Simulation summary

Formula, Symmetry, Case, Functional, Cell volume per atom [A^3/atom]
Li3Ag2AuAt6, P31m, -, DFT-PBEsol, 35.6
Tl2PtF6, Fm-3m, -, PET-MAD-S 1.6 (machine-learned potential), 17.7
Zn2AlPN4, I-4, -, optB86b-vdW+U, 10.3
LaCuAl2Ga, I4mm, "(001) biaxial strain, ε = +3%", r2SCAN+SOC, 19.9